interstitial O in amorphous Ga-Zn oxide (Ga:Zn = 5:1), at a site where it rests at charge 0 as a peroxide ion, with O bonded to Ga at 1.94 Å, Ga at 2.03 Å, and O bonded to Ga at 1.91 Å, Ga at 2.08 Å / HSE06 hybrid DFT (remark: a learned potential made the glass; not checked against measurements, and a related check on crystals missed; a single hole may be bound too weakly; one site in one model; a lower form of another sort isn't counted) / effective correlation energy U_eff -0.97 eV